DFT results

| Crystal | Symmetry | Case | Method | Remark | Result |
|---|---|---|---|---|---|
| N₂O* → N₂* + O* on Ru(0001) precovered with 5.9 Cl/nm² | - | 1.02 nm² surface supercell | harmonic transition-state theory on r2SCAN+rVV10//rev-vdW-DF2 | the same calculation in rev-vdW-DF2 missed its lab check on clean surfaces' barriers; the saddle is mainly another motion than the bond's breaking | log10 of the rate constant of the forward reaction in s⁻¹ at 200 °C 3.6; log10 of the rate constant of the forward reaction in s⁻¹ at 300 °C 5.1; log10 of the rate constant of the forward reaction in s⁻¹ at 400 °C 6.2; log10 of the reverse rate constant in s⁻¹ at 300 °C, per site at unit coverages -21.9; log10 of the reactive sticking probability at 300 °C, assuming no blocking by the layer -3.7 |
| amorphous ternary oxide containing indium and gallium in a mole ratio of 1 to 2 | - | O atom (bonded to 1 In and 2 Ga; 3.76 Å from the defect) at an O vacancy (charge 0; the missing O was bonded to 1 In and 2 Ga; nearest metals Ga at 1.7 Å, In at 1.8 Å, Ga at 2.4 Å, Ga at 3.4 Å and Ga at 3.4 Å) | HSE06 on r2SCAN geometries | such values missed their lab check; a learned potential made the glass; it may ionize in a larger cell | ¹⁷O quadrupole coupling C_Q (eQV_zz/h) 5.52 MHz |
| bare NiAl(110) | - | ordered monolayer of the amine C18H39N (R-NH2 → RNH2*, R = octadecyl), 3.46 molecules per nm², 2 per cell | rev-vdW-DF2 | this kind of calculation missed its lab check; such tilts were far too large | mean polar angle of the tail axes w.r.t. the surface normal 52.5 deg |
| monoclinic HfO2 | P21/c | S on O's site next to a vacancy of Hf, charge -1, spin 1/2, on the O site with 3 Hf at a mean 2.08 Å, about C1 symmetry, nucleus: Hf with 7 O at 1.98 to 2.24 Å, 3.82 Å from the atom with the most spin | PBEsol on HSE06 geometries | this charge is never the stable one | Voronoi spin population of the atom 0.013 electrons |
| isolated Ti adatom on clean anatase TiO₂(101) | - | - | r2SCAN+rVV10 | the adatom is metastable, as it's lower once it enters or rearranges the surface | shortest adatom–O bond length at the global-minimum site 1.90 Å; vertical adatom height in the most favourable adsorption site, referenced to the clean surface's outermost atom 0.31 Å; Bader charge at the most stable site 1.85 e; absolute Hirshfeld spin moment of the adatom at its most stable site 0.94 Bohr magnetons |
| α-cristobalite SiO2(101) with 4.9 single silanols per nm² | - | band of the symmetric C-H stretch of CH3 bonded to C (4 modes per cell) at the reacting site after the step O-SiMe3* + [AlMe2(OiPr)]2 → O-Al2Me3(OiPr)2* + SiMe4 (earlier: SiMe3(NMe2) binds at O-H and loses NMe2 as HNMe2), 1.6 nm² cell | rev-vdW-DF2 | such values missed their lab check in r2SCAN+rVV10; the product may have lower forms | intensity-weighted ⟨ν̃_harm⟩ 2940 1/cm |
| rearranged form of bare monoclinic ZrO2(001), after replacing 5.6 O per nm² by S | - | reaction O(surface) + 1/2 S2(g) → S(surface) + 1/2 O2(g), surface unit cell of 1.07 nm² | rev-vdW-DF2//r2SCAN+rVV10 | not checked against measurements; a rebuilt layer, which a real surface needn't reach | average reaction energy from zero to this coverage 1.63 eV |
| near-interface V_O–F defect in the Al₂SiO₅/GaN(0001) stack | - | interface 2 between GaN (N face, (000-1)) and amorphous Al₂SiO₅, 1.1 Å into the Al₂SiO₅ | HISS | one site in one model; not checked against measurements | detachment energy of fluorine as a free atom, with the charge state staying at +1 6.93 eV; energy gain on capture of a neutral F atom from vacuum (Fermi level at the GaN conduction-band minimum, positive if exothermic) 5.07 eV |
| substitutional O on an As site near the Al₂O₃/In₀.₅Ga₀.₅As(001) interface with As-terminated In₀.₅Ga₀.₅As | - | 7.3 Å into the In₀.₅Ga₀.₅As from interface 1, the upper As-terminated (001) face of In₀.₅Ga₀.₅As against Al₂O₃, site bonded to 2 Ga + 2 In | r2SCAN | one site in one model; one charge is only metastable; the same calculation in HSE06 missed its lab check | +1/0 CTL relative to the In₀.₅Ga₀.₅As VBM 0.56 eV; +1/-1 CTL relative to the In₀.₅Ga₀.₅As VBM 0.38 eV; 0/-1 CTL relative to the In₀.₅Ga₀.₅As VBM 0.20 eV |
| zinc-blende InP | F-43m | N on P's site next to interstitial H, charge 0, C3v symmetry | PBEsol at r2SCAN's lattice | - | defect bond length d_H-N from a single-k-point calculation in the 64-site supercell 1.049 Å |
| outward diffusive transport of Cl at the mixed Al–Ru termination of RuAl(110) | - | 1.3 Cl atoms/nm² coverage, out of the favoured site 2.15 to 4.3 Å below the surface into the favoured surface site | r2SCAN+rVV10 on rescaled rev-vdW-DF2 geometries | not checked against measurements; the slab may have a lower magnetic state; metastable, as a structure with a displaced host atom lies lower; the saddle leads to a state with a displaced host atom; not the effective barrier, as the route passes a lower minimum that would trap the atom | energy of the saddle point relative to the starting site, without zero-point energy 0.69 eV |
| monolayer boron phosphide on a polar monolayer of CuInP2Se6 | - | 2×2 on 1×1 cells, the polar layer strained to fit, as the polar layer's dipole switches from away from boron phosphide to toward it | r2SCAN+rVV10 | not checked against measurements | energy difference per unit area (final minus initial) -1.37 meV/Å²; change in electrostatic potential discontinuity (vacuum above the slab minus vacuum below it) 0.736 V; change in the valence band offset (boron phosphide's edge minus the polar layer's) -0.321 eV; change in the conduction band offset (boron phosphide's edge minus the polar layer's) -0.436 eV; change in the mean electrostatic potential at boron phosphide's atoms relative to the polar layer's 0.361 V |
| N vacancy near the interface of SiO2 on Si3N4 (model 2) | - | 1.2 Å deep in the a-Si₃N₄ layer measured from interface 2, bonded to 3 Si | HISS | one site in one model; shallow levels aren't counted; the defect moves or rebonds away from this site | lowest-formation-energy charge state with the Fermi level at the valence band edge of amorphous Si₃N₄ 1 e; thermodynamically stable charge state for EF at the a-Si₃N₄ CBM -1 e |
| zinc-blende AlAs | F-43m | vacancy of Al, net spin 1 μB at charge -2 and 0 μB at charge -3 | DD-r2SCAN | from an extrapolated curve; such barriers missed their lab check, and real ones can be far lower | classical barrier for hole capture at charge state -3 (configuration-coordinate diagram) 1.72 eV |
| Σ3 (112)[1-10] symmetric tilt grain boundary in bcc W | - | tension normal to the boundary at 0 K, lateral lattice fixed, 20-site bicrystal, minimum width 2.7 Å, boundary spacing 13 Å, 450 eV cutoff | r2SCAN | - | mean lateral stress at the highest normal stress, tension positive 31.2 GPa; shear stress acting on the interface plane at the normal-stress maximum 0.0 GPa |
| amorphous ternary oxide containing indium and zinc in a mole ratio of 1 to 5 | - | O atom (bonded to 4 Zn; 2.94 Å from the defect) at an O vacancy holding two H (charge +2; as one H on metal and a hydroxyl; the missing O was bonded to 2 In and 2 Zn; nearest metals Zn at 1.9 Å, Zn at 1.9 Å, In at 2.6 Å, In at 2.9 Å and Zn at 3.3 Å) | HSE06 on r2SCAN geometries | such values missed their lab check; a learned potential made the glass | ¹⁷O quadrupole coupling C_Q (eQV_zz/h) -2.35 MHz |
| reaction CO* → C* + O* on Mo(110) precovered with 2.3 acac per nm² | - | 1.75 nm² cell, acac: acetylacetonate | harmonic transition-state theory on r2SCAN+rVV10//rev-vdW-DF2 | the same calculation in rev-vdW-DF2 missed its lab check on clean surfaces' barriers; the layer has a lower arrangement that the search missed | log10 of the rate constant of the forward reaction in s⁻¹ at 200 °C 2.4; log10 of the rate constant of the forward reaction in s⁻¹ at 300 °C 4.1; log10 of the rate constant of the forward reaction in s⁻¹ at 400 °C 5.2; log10 of the reverse rate constant in s⁻¹ at 300 °C, per site at unit coverages -12.8 |
| α-alumina | - | hydrogen interstitial defect next to a lanthanum-for-aluminum substitution (Hᵢ–La_Al), charge 0, spin 1/2, about C1 symmetry, nucleus: O with 3 Al at 1.86 to 1.92 Å, 1 H at 2.01 Å and 1 La at 2.49 Å, 2.01 Å from the atom with the most spin | r2SCAN on HSE06 geometries | this charge is never the stable one | oxygen-17 quadrupole coupling constant (QCC) 2.85 MHz; Voronoi spin population of the atom 0.076 electrons |
| reaction Sc(cyclo[C(CH2)CHCHCHCH])* → Sc* + cyclo[C(CH2)CHCHCHCH]* on Sc/Si-terminated ScSi(010) (axes c < a < b) | - | - | optB88-vdW//rev-vdW-DF2 | this method puts whole depositions too far uphill | reaction energy with each species adsorbed separately 1.01 eV |
| IrF adsorbed on the mixed aluminum/iridium-terminated (110) face of IrAl already carrying 15.6 aluminum adatoms per square nanometer | - | 1.02 nm² surface supercell | rev-vdW-DF2 | this method missed its lab check on clean surfaces | formation energy relative to Ir(s), HF(g) and H₂(g) -0.80 eV; coverage-induced change in adsorption energy from the clean surface (positive if weaker) -1.68 eV |
| CO* → C* + O* on mixed Ni/Si-terminated NiSi(111) with 8.6 CO/nm² preadsorbed | - | 1.16 nm² surface supercell | r2SCAN+rVV10//rev-vdW-DF2 | the same calculation in rev-vdW-DF2 missed its lab check on clean surfaces' barriers; the surface itself rearranges; the layer rearranges into a higher form than its reference, and a lower one may exist; the barrier may be far too high, as the path may not begin at the reactant's lowest pose | reverse activation barrier from the separately adsorbed products 3.01 eV |
| HZO | Pc, #7 | titanium-for-hafnium substitution next to a lanthanum-for-zirconium substitution (TiHf–LaZr), polar orthorhombic phase, Hf and Zr in alternate (001) planes, charge 0, spin 1/2, about C1 symmetry, nucleus: Zr with 7 O at 2.03 to 2.29 Å, 2.17 Å from the atom with the most spin | r2SCAN on HSE06 geometries | a lower, rearranged state exists; the isotropic part lacks core polarization; in a test radical the isotropic part was over 25% off the all-electron value | ⁹¹Zr anisotropic hyperfine coupling constant b (A∥ = a + 2b) -0.46 MHz |
| bare Rh(111) surface | - | N atom (in C8H24N4Ta; bonded to 2 C and Ta, and to Rh of the surface; one of 2 alike) of reacted Ta(NMe2)5 (split into C8H24N4Ta (on Rh) and C2H6N (on Rh)), 1.01 nm⁻² coverage | PBEsol ΔSCF on r2SCAN+rVV10 geometries | not checked against measurements; other products may be lower | core-level N 1s binding-energy shift (relative to N bonded to 2 C and Ta in gaseous Ta(NMe2)5, a mean over 5 such atoms, after adding the adsorbate-free surface's work function) 0.79 eV |
| amorphous ternary oxide containing indium and gallium in a mole ratio of 1 to 5 | - | O atom (bonded to 3 Ga; 3.00 Å from the defect) at an O vacancy holding two H (charge +2; as one H on metal and a hydroxyl; the missing O was bonded to 3 Ga; nearest metals Ga at 1.8 Å, Ga at 2.1 Å, Ga at 2.1 Å, Ga at 3.1 Å and Ga at 3.6 Å) | HSE06 on r2SCAN geometries | such values missed their lab check; a learned potential made the glass | ¹⁷O quadrupole coupling C_Q (eQV_zz/h) 2.54 MHz |